Ga2AlAs3 (P3m1), on the lattice of Ga2AlP3
functional: HSE06@PBE
calculated band gap E$_g$: 1.8 eV

NaTlO2 (R-3m)
functional: revPBE+D3(BJ)
calculated band gap E$_g$: 0.8 eV

4H-SiC (P63mc), started as P63mc
functional: DFT-PBEsol
calculated band gap E$_g$: 2.1 eV
measured: band gap = 3.26 eV (4H, indirect)

TaPtAs$_2$Br$_2$ (Pm, No. 6), +1% uniaxial deformation along [010]
functional: PBE+D3(BJ)
calculated band gap E$_g$: 0.0 eV

GaAl4Sb5 (Imm2), +1.5% biaxial strain in the (100) plane, other dimensions held
functional: HSE06@PBE
remark: doubtful: the k-mesh, or the interpolation on it, may be too coarse
calculated band gap E$_g$: 1.5 eV
measured: Al0.8Ga0.2Sb (alloy, F-43m): band gap = 1.49 eV (300 K, cast ingot, p-type 8.6e17 to 2.8e18 cm-3, optical)

CrPt$_2$CoO$_4$ (P$\bar{1}$, No. 2), ε$_{biax}$ = +2.4% in the (010) plane, all other strains zero
functional: DFT-PBEsol
calculated band gap E$_g$: 0.0 eV

NiFe (C2/m, No. 12), -1.5% isotropic strain within the (001) plane
functional: DFT-PBEsol
calculated band gap E$_g$: 0.0 eV

Ta$_3$VO$_{10}$ (Pm, No. 6), +3.6% isotropic strain within the (001) plane
functional: AM05
calculated band gap E$_g$: 1.4 eV